Computed values

| Crystal | Functional | Result |
|---|---|---|
| orthorhombic BaB$_2$Se$_6$(001)/cubic silicon(100) | r2SCAN+rVV10 | work of separation 0.810 J/m²; shortest distance across 2.30 Å; interface dipole 0.248 eV |
| hexagonal lithium peroxide (11$\bar{2}$0)/rhombohedral rubidium iodate (11$\bar{2}$0), fit 2 | r2SCAN+rVV10 | work of separation 0.727 J/m²; shortest distance across 1.84 Å; interface dipole -0.0885 eV |
| trigonal SrMg$_2$Bi$_2$(0001)/tetragonal tin dioxide (101), fit 3 | r2SCAN+rVV10 | work of separation 1.47 J/m²; shortest distance across 1.92 Å; interface dipole -1.85 eV |
| cubic rhodium(100)/monoclinic hafnium tritelluride (001), fit 2 | r2SCAN+rVV10 | work of separation 2.02 J/m²; shortest distance across 2.54 Å; contact potential 0.314 eV |